Computed values

Within r2SCAN+rVV10, Pb2CuTeO6 in I4/m (+2% (001) biaxial strain) is found to have a net spin moment of 0.1 μ_B/atom.
Within GGA-PBEsol, ordered GaSb0.5P0.5As in I-4m2 is found to have a volume per atom of 25 A^3/atom.